Relaxed structures from a DFT study of Mn substituting for Al at the coincidence interface of NiAl(110) with Ta-terminated WC-type TaN(0001)

They can include metastable forms and reference structures, such as a clean host or a free molecule. Learned potentials proposed many of the starting structures, and made any amorphous part.

A periodic cell (Al77MnN60Ni78Ta80, net moment 4.4 μB), relaxed in r2SCAN with the first 66 atoms held:
296
Lattice="-8.5906 8.0993 0 -5.7271 -12.149 0 -0.0582 0.4346 23.472" pbc="T T T"
Ni -6.718 -8.091 0.208
Ni -8.602 -3.862 0.227
Ni -9.191 -7.837 0.317
Ni -6.102 -4.305 0.259
Ni -3.56 -4.176 0.258
Ni -12.082 -3.805 0.308
Ni -11.728 -0.152 0.332
Ni -0.564 -0.095 0.284
Ni -8.913 0.208 0.302
Ni -9.167 4.173 0.252
Ni -5.968 4.305 0.345
Al -4.942 -9.923 0.364
Al -4.818 -6.424 0.356
Al -10.448 -5.653 0.384
Al -2.179 -2.166 0.442
Al -10.343 -2.115 0.378
Al -7.555 -1.764 0.414
Al -1.997 1.885 0.4
Al -10.459 2.085 0.374
Al -7.443 2.376 0.408
Al -7.668 6.096 0.378
Al -4.993 -2.033 0.492
Ni -3.462 -0.178 0.512
Ni -6.156 0.343 0.475
Al -4.598 2.141 0.517
Al -7.687 -6.005 0.758
N -4.347 -6.405 20.047
N -5.057 -9.253 20.054
N -7.192 -7.238 20.104
N -9.377 -5.212 20.108
N -6.496 -4.389 20.088
N -3.619 -3.574 20.053
N -11.529 -3.186 20.069
N -8.662 -2.391 20.101
N -5.774 -1.571 20.094
N -2.891 -0.736 20.09
N -10.801 -0.348 20.075
N -7.946 0.446 20.101
N -5.075 1.257 20.11
N -2.199 2.089 20.079
N -10.095 2.502 20.054
N -7.24 3.281 20.074
N -4.354 4.089 20.077
N -9.35 5.323 20.077
N -6.504 6.116 20.08
N -8.64 8.171 20.066
Ta -6.258 -10.439 21.516
Ta -8.389 -8.433 21.543
Ta -5.473 -7.631 21.539
Ta -10.57 -6.49 21.504
Ta -4.807 -4.744 21.475
Ta -12.706 -4.4 21.525
Ta -6.971 -2.798 21.55
Ta -4.045 -1.955 21.532
Ta -12.017 -1.556 21.528
Ta -1.183 -1.141 21.531
Ta -9.159 -0.771 21.541
Ta -11.3 1.288 21.519
Ta -8.502 2.066 21.524
Ta -5.632 2.887 21.543
Ta -10.563 4.123 21.522
Ta -7.689 4.861 21.549
Ta -7.681 -5.612 21.599
Ta -9.924 -3.611 21.555
Ta -6.274 0.002 21.598
Ta -3.388 0.92 21.597
Ni -3.381 -6.105 2.344
Ni -11.928 -1.973 2.342
Ni -6.304 -10.115 2.41
Al -4.818 -8.119 2.395
Ni -11.884 -5.941 2.377
Al -4.812 -4.054 2.412
Al -13.408 -3.992 2.359
Al -1.968 -4.042 2.373
Al -10.446 -3.924 2.403
Ni -8.965 -1.928 2.43
Al -1.958 -0.014 2.431
Al -10.434 0.052 2.373
Ni -9.016 2.123 2.374
Al -7.605 4.179 2.379
Ni -9.123 6.111 2.383
Al -7.703 -8.075 2.472
Ni -6.17 -6.075 2.537
Al -7.59 -3.97 2.47
Ni -3.462 -2.013 2.512
Ni -6.23 -1.935 2.541
Al -7.606 0.13 2.451
Al -4.809 0.066 2.519
Ni -3.342 2.045 2.528
Ni -6.152 2.142 2.494
Al -4.757 4.149 2.455
Ni -9.134 -5.992 2.582
Ni -11.937 -3.959 4.382
Ni -3.368 -3.971 4.421
Al -13.374 -1.968 4.393
Al -10.484 -1.962 4.415
Ni -11.907 0.042 4.385
Ni -0.492 0.037 4.42
Al -10.498 2.089 4.389
Ni -9.07 4.122 4.377
Al -7.63 6.139 4.405
Al -7.651 -10.075 4.487
Ni -9.102 -8.031 4.521
Ni -6.227 -8.044 4.455
Al -10.539 -6.001 4.521
Al -7.653 -6.023 4.526
Al -4.754 -6.035 4.458
Ni -9.064 -3.998 4.482
Ni -6.221 -4.024 4.49
Al -7.646 -1.968 4.523
Al -4.821 -1.967 4.536
Al -1.924 -1.98 4.451
Ni -3.371 0.037 4.516
Ni -9.054 0.07 4.459
Ni -6.229 0.077 4.539
Al -7.64 2.105 4.47
Al -4.783 2.084 4.536
Ni -6.195 4.103 4.452
Ni -6.195 -10.04 6.437
Al -4.745 -8.033 6.422
Ni -3.344 -5.973 6.412
Al -13.373 -3.986 6.408
Ni -11.925 -1.977 6.419
Al -10.505 0.072 6.448
Al -10.499 4.112 6.442
Al -7.617 4.099 6.442
Ni -9.045 6.131 6.444
Al -7.639 -8.027 6.511
Ni -11.963 -6.003 6.51
Ni -6.194 -6.025 6.521
Al -10.518 -4.009 6.477
Al -7.657 -3.998 6.546
Al -4.812 -3.971 6.463
Ni -9.099 -1.985 6.505
Ni -3.343 -1.955 6.498
Al -7.67 0.051 6.542
Al -1.91 0.07 6.459
Ni -9.084 2.095 6.453
Ni -3.344 2.098 6.525
Ni -9.093 -6.03 6.577
Ni -6.246 -1.953 6.576
Al -4.785 0.063 6.563
Ni -6.226 2.053 6.563
Al -4.803 4.099 6.556
Ni -12.023 -4.046 8.442
Ni -3.421 -3.911 8.388
Al -13.357 -1.97 8.441
Ni -11.919 -0.019 8.426
Ni -0.483 0.103 8.408
Ni -9.009 4.104 8.386
Al -7.596 -9.995 8.518
Ni -6.117 -7.985 8.46
Al -4.716 -5.973 8.502
Al -10.536 -2.059 8.513
Al -1.851 -1.927 8.48
Ni -9.155 -0.033 8.53
Ni -3.246 0.099 8.533
Al -7.735 2.011 8.548
Mn -10.565 2.051 8.508
Al -7.666 6.084 8.533
Ni -9.036 -8.018 8.576
Al -10.571 -6.09 8.572
Al -7.608 -5.969 8.575
Ni -9.139 -4.043 8.57
Ni -6.17 -3.938 8.571
Al -7.693 -1.99 8.591
Al -4.751 -1.884 8.563
Ni -6.251 0.061 8.617
Al -4.731 2.069 8.587
Ni -6.268 4.004 8.607
Al -10.534 4.104 10.175
Al -13.585 -4.051 10.443
Ni -6.104 -9.806 10.469
Al -4.586 -7.974 10.452
Al -7.43 -7.804 10.539
Al -10.758 -4.267 10.519
Ni -11.99 -2.252 10.476
Al -10.596 -0.14 10.541
Al -1.846 0.251 10.542
Ni -6.012 -5.833 10.588
Al -7.675 -4.018 10.575
Al -4.75 -3.616 10.573
Al -4.646 -0.077 10.579
Al -7.839 0.214 10.593
Ni -6.037 1.893 10.617
Al -7.723 3.705 10.596
Al -4.747 4.116 10.579
Ni -9.099 -5.995 10.69
Ni -3.511 -5.771 10.675
Ni -9.169 -2.121 10.668
Ni -2.917 -1.858 10.693
Ni -6.385 -1.761 10.655
Ni -3.193 2.237 10.657
Ni -9 5.852 10.694
Ni -6.473 5.931 10.702
Ni -9.636 2.024 10.817
Ta -6.286 -10.523 12.828
Ta -11.989 -1.502 12.833
Ta -10.551 4.11 12.823
Ta -8.5 -8.453 12.905
Ta -5.624 -7.639 12.887
Ta -10.554 -6.403 12.894
Ta -7.68 -5.664 12.886
Ta -4.848 -4.866 12.928
Ta -12.635 -4.388 12.887
Ta -9.774 -3.557 12.893
Ta -6.979 -2.777 12.906
Ta -4.188 -1.99 12.869
Ta -1.244 -1.183 12.879
Ta -9.116 -0.717 12.908
Ta -6.277 0.065 12.9
Ta -3.425 0.856 12.891
Ta -11.251 1.283 12.88
Ta -8.324 2.09 12.898
Ta -5.568 2.911 12.908
Ta -7.668 4.971 12.948
N -5.078 -9.269 14.32
N -9.346 -5.203 14.348
N -3.65 -3.591 14.32
N -11.483 -3.161 14.331
N -2.933 -0.768 14.329
N -10.789 -0.34 14.346
N -2.221 2.07 14.334
N -10.055 2.483 14.322
N -9.358 5.329 14.338
N -8.639 8.151 14.328
N -7.237 -7.246 14.361
N -4.354 -6.437 14.352
N -6.506 -4.41 14.356
N -8.639 -2.357 14.361
N -5.798 -1.566 14.36
N -7.915 0.466 14.374
N -5.068 1.275 14.357
N -7.206 3.317 14.385
N -4.364 4.124 14.373
N -6.479 6.146 14.366
Ta -6.261 -10.475 15.748
Ta -11.987 -1.559 15.75
Ta -10.555 4.108 15.741
Ta -8.412 -8.452 15.777
Ta -5.548 -7.646 15.762
Ta -10.552 -6.413 15.783
Ta -7.695 -5.613 15.781
Ta -4.83 -4.806 15.77
Ta -12.699 -4.386 15.762
Ta -9.836 -3.58 15.773
Ta -6.976 -2.779 15.783
Ta -4.114 -1.97 15.763
Ta -1.252 -1.156 15.759
Ta -9.121 -0.747 15.78
Ta -6.259 0.059 15.785
Ta -3.399 0.863 15.773
Ta -11.27 1.274 15.76
Ta -8.406 2.089 15.778
Ta -5.544 2.896 15.787
Ta -7.692 4.925 15.787
N -5.067 -9.259 17.198
N -7.217 -7.232 17.22
N -4.352 -6.426 17.201
N -9.358 -5.206 17.224
N -6.505 -4.401 17.221
N -3.631 -3.583 17.2
N -11.508 -3.179 17.207
N -8.646 -2.373 17.224
N -5.782 -1.563 17.223
N -2.918 -0.75 17.212
N -10.794 -0.348 17.208
N -7.928 0.459 17.226
N -5.065 1.268 17.229
N -2.203 2.078 17.212
N -10.079 2.492 17.2
N -7.214 3.295 17.226
N -4.352 4.102 17.224
N -9.366 5.325 17.206
N -6.497 6.136 17.217
N -8.645 8.16 17.2
Ta -6.259 -10.466 18.642
Ta -5.544 -7.631 18.648
Ta -4.829 -4.796 18.638
Ta -12.704 -4.398 18.648
Ta -11.989 -1.56 18.644
Ta -11.273 1.277 18.641
Ta -10.554 4.116 18.637
Ta -8.407 -8.448 18.663
Ta -10.556 -6.427 18.659
Ta -7.693 -5.613 18.682
Ta -9.842 -3.591 18.665
Ta -6.98 -2.778 18.669
Ta -4.109 -1.958 18.656
Ta -1.246 -1.15 18.652
Ta -9.127 -0.758 18.664
Ta -6.26 0.052 18.68
Ta -3.396 0.868 18.673
Ta -8.413 2.077 18.657
Ta -5.547 2.881 18.67
Ta -7.695 4.917 18.659

A slab (Al77MnN60Ni78Ta80, net moment 0.7 μB), relaxed in r2SCAN with the first 66 atoms held:
296
Lattice="-8.5906 8.0993 0 -5.7271 -12.149 0 0 0 34.22" pbc="T T F"
N -5.776 -12.077 13.678
N -7.926 -10.06 13.691
N -5.057 -9.253 13.666
N -7.192 -7.238 13.715
N -4.347 -6.405 13.658
N -9.377 -5.212 13.719
N -6.496 -4.389 13.7
N -3.619 -3.574 13.664
N -11.529 -3.186 13.681
N -8.662 -2.391 13.712
N -5.774 -1.571 13.706
N -2.891 -0.736 13.701
N -10.801 -0.348 13.687
N -7.946 0.446 13.712
N -5.075 1.257 13.721
N -10.095 2.502 13.665
N -7.24 3.281 13.685
N -4.354 4.089 13.689
N -9.35 5.323 13.689
N -6.504 6.116 13.692
Ta -6.258 -10.439 15.127
Ta -10.57 -6.49 15.116
Ta -4.807 -4.744 15.087
Ta -12.706 -4.4 15.136
Ta -1.972 -3.976 15.134
Ta -4.045 -1.955 15.143
Ta -12.017 -1.556 15.139
Ta -1.183 -1.141 15.142
Ta -11.3 1.288 15.13
Ta -8.502 2.066 15.136
Ta -8.389 -8.433 15.154
Ta -5.473 -7.631 15.151
Ta -7.681 -5.612 15.211
Ta -9.924 -3.611 15.167
Ta -6.971 -2.798 15.161
Ta -9.159 -0.771 15.153
Ta -6.274 0.002 15.209
Ta -3.388 0.92 15.209
Ta -5.632 2.887 15.154
Ta -7.689 4.861 15.161
Ni -6.776 -7.657 17.292
Ni -6.16 -3.87 17.343
Ni -3.618 -3.742 17.341
Ni -8.66 -3.427 17.311
Ni -9.226 4.608 17.335
Al -5 -9.488 17.447
Ni -9.249 -7.402 17.401
Al -4.876 -5.99 17.439
Ni -12.14 -3.371 17.392
Ni -11.786 0.283 17.415
Ni -0.622 0.339 17.368
Ni -8.971 0.642 17.386
Ni -6.026 4.74 17.429
Al -7.783 -9.829 17.483
Al -10.506 -5.218 17.467
Al -10.401 -1.681 17.462
Al -2.237 -1.731 17.526
Al -7.613 -1.33 17.498
Al -10.517 2.52 17.458
Al -7.501 2.811 17.491
Al -7.726 6.531 17.461
Al -5.051 -1.598 17.575
Ni -3.52 0.257 17.595
Ni -6.215 0.777 17.558
Al -4.656 2.576 17.6
Al -7.745 -5.571 17.841
Ta -6.258 -10.475 6.503
Ta -8.406 -8.45 6.508
Ta -5.543 -7.64 6.502
Ta -10.552 -6.427 6.508
Ta -7.69 -5.615 6.509
Ta -4.827 -4.804 6.502
Ta -12.7 -4.401 6.503
Ta -1.962 -3.995 6.5
Ta -9.836 -3.592 6.508
Ta -6.974 -2.78 6.509
Ta -4.111 -1.969 6.506
Ta -11.984 -1.566 6.502
Ta -1.247 -1.16 6.503
Ta -9.12 -0.757 6.507
Ta -6.257 0.054 6.511
Ta -3.395 0.864 6.509
Ta -11.268 1.269 6.5
Ta -8.404 2.077 6.505
Ta -5.541 2.887 6.509
Ta -7.688 4.913 6.504
N -5.781 -12.094 7.971
N -7.931 -10.069 7.976
N -5.066 -9.259 7.97
N -7.215 -7.234 7.976
N -4.35 -6.424 7.968
N -12.223 -6.021 7.973
N -9.361 -5.211 7.978
N -6.5 -4.399 7.976
N -3.634 -3.587 7.97
N -11.507 -3.186 7.973
N -8.645 -2.376 7.978
N -5.783 -1.565 7.979
N -2.918 -0.753 7.975
N -10.791 -0.351 7.971
N -7.928 0.458 7.977
N -5.066 1.268 7.98
N -10.076 2.485 7.969
N -7.212 3.293 7.975
N -4.35 4.103 7.978
N -9.36 5.32 7.97
Ta -6.262 -10.47 9.376
Ta -8.41 -8.447 9.384
Ta -5.546 -7.635 9.376
Ta -10.557 -6.424 9.383
Ta -7.695 -5.612 9.387
Ta -4.831 -4.8 9.374
Ta -12.704 -4.398 9.377
Ta -1.965 -3.99 9.373
Ta -9.841 -3.589 9.384
Ta -6.978 -2.778 9.386
Ta -4.114 -1.965 9.381
Ta -11.988 -1.563 9.376
Ta -1.25 -1.155 9.378
Ta -9.125 -0.754 9.383
Ta -6.262 0.056 9.39
Ta -3.398 0.868 9.387
Ta -11.272 1.273 9.372
Ta -8.409 2.08 9.379
Ta -5.546 2.889 9.386
Ta -7.693 4.916 9.378
N -5.781 -12.09 10.821
N -7.933 -10.067 10.83
N -5.067 -9.255 10.82
N -7.216 -7.228 10.834
N -4.351 -6.42 10.815
N -9.36 -5.211 10.836
N -6.505 -4.399 10.831
N -3.634 -3.581 10.819
N -11.509 -3.185 10.825
N -8.648 -2.376 10.834
N -5.784 -1.563 10.836
N -2.918 -0.748 10.831
N -10.793 -0.349 10.823
N -7.93 0.457 10.834
N -5.067 1.267 10.839
N -10.078 2.487 10.818
N -7.216 3.291 10.829
N -4.353 4.099 10.832
N -9.36 5.325 10.822
N -6.499 6.127 10.825
Ta -4.83 -4.795 12.249
Ta -6.259 -10.466 12.259
Ta -8.408 -8.447 12.274
Ta -5.544 -7.629 12.261
Ta -10.557 -6.429 12.268
Ta -7.693 -5.613 12.292
Ta -12.704 -4.401 12.261
Ta -1.963 -3.984 12.253
Ta -9.843 -3.593 12.277
Ta -6.981 -2.778 12.279
Ta -4.11 -1.957 12.27
Ta -11.988 -1.561 12.26
Ta -1.246 -1.15 12.267
Ta -9.127 -0.759 12.274
Ta -6.261 0.051 12.289
Ta -3.397 0.869 12.286
Ta -11.273 1.277 12.254
Ta -8.413 2.075 12.266
Ta -5.548 2.88 12.277
Ta -7.694 4.914 12.266
Ni -3.435 -5.672 19.428
Al -13.468 -3.56 19.446
Ni -11.995 -1.539 19.423
Ni -6.353 -9.678 19.491
Al -4.871 -7.683 19.483
Al -10.543 -7.571 19.539
Ni -11.953 -5.516 19.453
Al -4.857 -3.614 19.501
Al -2.027 -3.607 19.461
Al -10.519 -3.493 19.487
Ni -9.029 -1.503 19.508
Al -2.007 0.425 19.516
Al -10.501 0.48 19.458
Al -7.67 0.559 19.531
Ni -9.088 2.55 19.454
Al -7.676 4.609 19.462
Ni -9.185 6.548 19.459
Al -7.748 -7.636 19.557
Ni -6.206 -5.63 19.614
Al -7.642 -3.538 19.557
Ni -3.509 -1.573 19.587
Ni -6.283 -1.503 19.618
Al -4.86 0.503 19.6
Ni -3.384 2.481 19.605
Ni -6.215 2.575 19.573
Ni -9.2 -5.558 19.652
Al -4.839 -9.635 21.499
Ni -6.26 -7.596 21.542
Ni -9.139 -3.58 21.549
Ni -12.019 -3.541 21.475
Ni -3.411 -3.531 21.525
Al -10.562 -1.541 21.503
Al -1.968 -1.542 21.536
Ni -11.974 0.469 21.479
Ni -9.138 0.491 21.532
Ni -0.541 0.485 21.516
Al -10.567 2.516 21.491
Al -7.718 2.527 21.541
Ni -9.14 4.541 21.465
Ni -6.281 4.521 21.53
Al -7.708 6.567 21.497
Al -7.69 -9.633 21.577
Ni -9.145 -7.589 21.589
Al -10.615 -5.574 21.583
Al -7.692 -5.586 21.584
Al -4.792 -5.594 21.562
Ni -6.246 -3.578 21.581
Al -7.714 -1.538 21.584
Al -4.855 -1.53 21.607
Ni -6.284 0.509 21.606
Ni -3.403 0.481 21.595
Al -4.83 2.516 21.598
Al -4.813 -7.604 23.544
Al -13.424 -3.559 23.539
Al -10.59 -3.571 23.549
Al -1.959 -3.556 23.538
Al -10.576 0.484 23.543
Al -7.725 4.532 23.543
Ni -6.24 -9.623 23.57
Al -7.686 -7.606 23.578
Ni -12.035 -5.601 23.578
Ni -9.149 -5.595 23.598
Ni -6.244 -5.575 23.596
Ni -3.382 -5.572 23.568
Al -7.713 -3.57 23.576
Al -4.816 -3.538 23.599
Ni -9.163 -1.551 23.578
Ni -11.995 -1.539 23.554
Ni -6.297 -1.546 23.591
Ni -3.364 -1.517 23.578
Al -7.73 0.48 23.58
Al -4.839 0.476 23.617
Al -1.95 0.505 23.571
Ni -9.155 2.502 23.564
Ni -6.297 2.499 23.59
Ni -3.4 2.526 23.599
Al -4.863 4.533 23.58
Ni -9.122 6.574 23.567
Al -7.682 -9.622 25.6
Al -4.826 -9.633 25.59
Ni -9.139 -7.609 25.574
Ni -6.241 -7.604 25.568
Al -10.589 -5.598 25.597
Al -7.703 -5.593 25.605
Al -4.815 -5.584 25.599
Ni -12.01 -3.566 25.567
Ni -9.157 -3.578 25.569
Ni -6.284 -3.581 25.583
Ni -3.362 -3.567 25.581
Al -10.575 -1.549 25.596
Al -7.708 -1.549 25.602
Mn -4.832 -1.533 25.627
Al -1.97 -1.529 25.6
Ni -11.987 0.482 25.569
Ni -9.157 0.478 25.581
Ni -6.31 0.499 25.591
Ni -3.368 0.511 25.587
Ni -0.525 0.495 25.577
Al -10.562 2.509 25.596
Al -7.726 2.508 25.601
Al -4.846 2.513 25.606
Ni -9.138 4.535 25.568
Ni -6.301 4.524 25.573
Al -7.713 6.558 25.601
Ni -6.25 -9.63 27.512
Ni -12.009 -5.596 27.517
Ni -9.153 -5.6 27.507
Ni -6.258 -5.587 27.506
Ni -3.393 -5.587 27.519
Ni -12 -1.542 27.514
Ni -9.141 -1.548 27.514
Ni -6.311 -1.544 27.54
Ni -3.361 -1.532 27.544
Ni -9.144 2.504 27.524
Ni -6.289 2.506 27.512
Ni -3.398 2.516 27.506
Ni -9.135 6.565 27.524
Al -7.694 -7.61 27.685
Al -4.83 -7.605 27.7
Al -13.423 -3.564 27.699
Al -10.576 -3.571 27.694
Al -7.719 -3.579 27.698
Al -4.831 -3.557 27.66
Al -1.962 -3.566 27.712
Al -10.574 0.478 27.701
Al -7.72 0.483 27.711
Al -4.838 0.486 27.66
Al -1.957 0.504 27.708
Al -7.711 4.533 27.699
Al -4.848 4.524 27.69

A slab (Al77MnN60Ni78Ta80, net moment 10.3 μB), relaxed in r2SCAN with the first 66 atoms held:
296
Lattice="-8.5906 8.0993 0 -5.7271 -12.149 0 0 0 34.22" pbc="T T F"
N -5.776 -12.077 13.678
N -7.926 -10.06 13.691
N -5.057 -9.253 13.666
N -7.192 -7.238 13.715
N -4.347 -6.405 13.658
N -9.377 -5.212 13.719
N -6.496 -4.389 13.7
N -3.619 -3.574 13.664
N -11.529 -3.186 13.681
N -8.662 -2.391 13.712
N -5.774 -1.571 13.706
N -2.891 -0.736 13.701
N -10.801 -0.348 13.687
N -7.946 0.446 13.712
N -5.075 1.257 13.721
N -10.095 2.502 13.665
N -7.24 3.281 13.685
N -4.354 4.089 13.689
N -9.35 5.323 13.689
N -6.504 6.116 13.692
Ta -6.258 -10.439 15.127
Ta -10.57 -6.49 15.116
Ta -4.807 -4.744 15.087
Ta -12.706 -4.4 15.136
Ta -1.972 -3.976 15.134
Ta -4.045 -1.955 15.143
Ta -12.017 -1.556 15.139
Ta -1.183 -1.141 15.142
Ta -11.3 1.288 15.13
Ta -8.502 2.066 15.136
Ta -8.389 -8.433 15.154
Ta -5.473 -7.631 15.151
Ta -7.681 -5.612 15.211
Ta -9.924 -3.611 15.167
Ta -6.971 -2.798 15.161
Ta -9.159 -0.771 15.153
Ta -6.274 0.002 15.209
Ta -3.388 0.92 15.209
Ta -5.632 2.887 15.154
Ta -7.689 4.861 15.161
Ni -6.776 -7.657 17.292
Ni -6.16 -3.87 17.343
Ni -3.618 -3.742 17.341
Ni -8.66 -3.427 17.311
Ni -9.226 4.608 17.335
Al -5 -9.488 17.447
Ni -9.249 -7.402 17.401
Al -4.876 -5.99 17.439
Ni -12.14 -3.371 17.392
Ni -11.786 0.283 17.415
Ni -0.622 0.339 17.368
Ni -8.971 0.642 17.386
Ni -6.026 4.74 17.429
Al -7.783 -9.829 17.483
Al -10.506 -5.218 17.467
Al -10.401 -1.681 17.462
Al -2.237 -1.731 17.526
Al -7.613 -1.33 17.498
Al -10.517 2.52 17.458
Al -7.501 2.811 17.491
Al -7.726 6.531 17.461
Al -5.051 -1.598 17.575
Ni -3.52 0.257 17.595
Ni -6.215 0.777 17.558
Al -4.656 2.576 17.6
Al -7.745 -5.571 17.841
Ta -6.258 -10.475 6.503
Ta -8.406 -8.45 6.508
Ta -5.543 -7.64 6.502
Ta -10.552 -6.427 6.508
Ta -7.69 -5.615 6.509
Ta -4.827 -4.804 6.502
Ta -12.7 -4.401 6.503
Ta -1.962 -3.995 6.5
Ta -9.836 -3.592 6.508
Ta -6.974 -2.78 6.509
Ta -4.111 -1.969 6.506
Ta -11.984 -1.566 6.502
Ta -1.247 -1.16 6.503
Ta -9.119 -0.757 6.507
Ta -6.257 0.054 6.511
Ta -3.395 0.864 6.509
Ta -11.268 1.269 6.5
Ta -8.404 2.078 6.505
Ta -5.541 2.887 6.509
Ta -7.688 4.913 6.504
N -5.781 -12.094 7.971
N -7.931 -10.069 7.976
N -5.066 -9.259 7.97
N -7.215 -7.234 7.976
N -4.35 -6.424 7.968
N -12.223 -6.021 7.973
N -9.361 -5.211 7.978
N -6.5 -4.399 7.976
N -3.634 -3.587 7.97
N -11.507 -3.186 7.973
N -8.645 -2.376 7.978
N -5.783 -1.565 7.979
N -2.918 -0.753 7.975
N -10.791 -0.351 7.971
N -7.928 0.458 7.977
N -5.066 1.268 7.98
N -10.076 2.485 7.969
N -7.212 3.293 7.975
N -4.35 4.103 7.978
N -9.36 5.32 7.97
Ta -6.262 -10.47 9.376
Ta -8.41 -8.447 9.384
Ta -5.546 -7.635 9.376
Ta -10.557 -6.425 9.383
Ta -7.695 -5.612 9.387
Ta -4.831 -4.8 9.374
Ta -12.704 -4.398 9.377
Ta -1.965 -3.99 9.373
Ta -9.841 -3.589 9.384
Ta -6.978 -2.778 9.386
Ta -4.114 -1.965 9.381
Ta -11.988 -1.563 9.376
Ta -1.25 -1.156 9.378
Ta -9.125 -0.754 9.383
Ta -6.262 0.056 9.39
Ta -3.398 0.868 9.387
Ta -11.272 1.273 9.372
Ta -8.409 2.08 9.379
Ta -5.546 2.889 9.386
Ta -7.693 4.916 9.378
N -5.781 -12.09 10.821
N -7.933 -10.067 10.83
N -5.067 -9.255 10.82
N -7.216 -7.228 10.834
N -4.351 -6.42 10.815
N -9.36 -5.211 10.836
N -6.505 -4.399 10.831
N -3.634 -3.581 10.819
N -11.509 -3.185 10.825
N -8.648 -2.376 10.834
N -5.784 -1.563 10.836
N -2.918 -0.748 10.831
N -10.793 -0.349 10.823
N -7.93 0.457 10.834
N -5.067 1.267 10.84
N -10.078 2.487 10.818
N -7.216 3.291 10.829
N -4.353 4.099 10.832
N -9.36 5.325 10.822
N -6.499 6.127 10.825
Ta -4.83 -4.795 12.249
Ta -6.259 -10.466 12.259
Ta -8.408 -8.447 12.274
Ta -5.544 -7.629 12.261
Ta -10.557 -6.429 12.267
Ta -7.693 -5.613 12.292
Ta -12.704 -4.401 12.261
Ta -1.963 -3.984 12.253
Ta -9.843 -3.593 12.277
Ta -6.981 -2.778 12.279
Ta -4.11 -1.957 12.27
Ta -11.988 -1.561 12.26
Ta -1.246 -1.15 12.267
Ta -9.127 -0.759 12.274
Ta -6.261 0.051 12.289
Ta -3.397 0.869 12.286
Ta -11.273 1.277 12.255
Ta -8.413 2.075 12.266
Ta -5.548 2.88 12.277
Ta -7.694 4.914 12.266
Ni -3.434 -5.67 19.427
Al -13.468 -3.559 19.449
Ni -11.996 -1.539 19.424
Ni -6.352 -9.676 19.491
Al -4.87 -7.683 19.481
Al -10.544 -7.568 19.538
Ni -11.955 -5.515 19.454
Al -4.856 -3.612 19.5
Al -2.026 -3.606 19.461
Al -10.522 -3.492 19.49
Ni -9.031 -1.502 19.508
Al -2.005 0.426 19.517
Al -10.501 0.48 19.459
Al -7.67 0.56 19.531
Ni -9.089 2.551 19.454
Al -7.677 4.61 19.462
Ni -9.184 6.549 19.46
Al -7.747 -7.634 19.557
Ni -6.204 -5.63 19.611
Al -7.644 -3.535 19.556
Ni -3.507 -1.571 19.588
Ni -6.282 -1.5 19.619
Al -4.858 0.505 19.599
Ni -3.381 2.485 19.602
Ni -6.216 2.578 19.57
Ni -9.201 -5.555 19.651
Al -4.841 -9.633 21.502
Ni -6.258 -7.593 21.538
Ni -12.022 -3.538 21.482
Ni -3.408 -3.531 21.522
Al -10.564 -1.539 21.506
Al -1.968 -1.539 21.542
Ni -11.975 0.469 21.477
Ni -9.136 0.493 21.535
Ni -0.542 0.485 21.523
Al -10.566 2.517 21.49
Al -7.719 2.531 21.54
Ni -9.141 4.545 21.465
Ni -6.283 4.525 21.527
Al -7.709 6.57 21.5
Al -7.686 -9.63 21.578
Ni -9.144 -7.585 21.585
Al -10.617 -5.569 21.584
Al -7.693 -5.581 21.58
Al -4.791 -5.594 21.559
Ni -9.14 -3.574 21.551
Ni -6.247 -3.576 21.577
Al -7.71 -1.535 21.586
Al -4.854 -1.526 21.607
Ni -6.285 0.515 21.602
Ni -3.397 0.484 21.592
Al -4.829 2.522 21.592
Al -4.816 -7.597 23.546
Al -1.961 -3.551 23.537
Al -10.577 0.489 23.54
Al -7.723 4.536 23.543
Ni -6.235 -9.619 23.578
Al -7.687 -7.6 23.571
Ni -12.037 -5.596 23.587
Ni -9.147 -5.587 23.593
Ni -6.249 -5.568 23.592
Ni -3.38 -5.567 23.569
Al -13.424 -3.555 23.552
Al -10.596 -3.564 23.554
Al -7.713 -3.56 23.577
Al -4.817 -3.549 23.578
Ni -12.007 -1.532 23.565
Ni -9.162 -1.547 23.575
Ni -6.278 -1.539 23.608
Ni -3.383 -1.513 23.594
Al -7.725 0.482 23.579
Al -4.835 0.496 23.597
Al -1.948 0.505 23.578
Ni -9.154 2.506 23.565
Ni -6.296 2.503 23.587
Ni -3.398 2.53 23.594
Al -4.861 4.537 23.574
Ni -9.116 6.577 23.578
Ni -6.249 -11.65 25.597
Al -7.692 -9.621 25.585
Al -4.831 -9.624 25.623
Ni -9.137 -7.604 25.57
Ni -6.255 -7.589 25.56
Al -10.581 -5.591 25.585
Al -7.702 -5.577 25.6
Al -4.821 -5.574 25.593
Ni -12.013 -3.557 25.591
Ni -9.162 -3.567 25.572
Ni -6.265 -3.555 25.574
Ni -3.386 -3.545 25.572
Al -10.572 -1.536 25.582
Al -7.718 -1.541 25.602
Al -4.833 -1.527 25.609
Al -1.964 -1.529 25.592
Ni -11.987 0.498 25.562
Ni -9.154 0.487 25.576
Ni -6.287 0.486 25.581
Ni -3.384 0.495 25.585
Al -10.565 2.52 25.596
Al -7.718 2.511 25.595
Al -4.843 2.51 25.601
Ni -9.141 4.535 25.559
Ni -6.287 4.522 25.565
Al -7.707 6.562 25.632
Ni -6.317 -9.592 27.505
Ni -11.949 -5.622 27.512
Ni -9.148 -5.585 27.501
Ni -6.259 -5.573 27.502
Ni -3.408 -5.58 27.513
Ni -11.943 -1.496 27.507
Ni -9.144 -1.531 27.51
Ni -6.278 -1.535 27.511
Ni -3.397 -1.533 27.514
Ni -9.133 2.514 27.515
Ni -6.283 2.509 27.507
Ni -3.397 2.517 27.503
Ni -9.185 6.533 27.517
Al -7.704 -7.587 27.689
Al -4.836 -7.606 27.689
Al -10.58 -3.559 27.708
Al -7.712 -3.559 27.684
Al -4.836 -3.552 27.689
Al -1.979 -3.574 27.702
Al -10.563 0.509 27.703
Al -7.707 0.486 27.697
Al -4.837 0.492 27.687
Al -1.959 0.496 27.711
Al -7.707 4.541 27.691
Al -4.836 4.52 27.691
Mn -13.426 -3.555 27.786
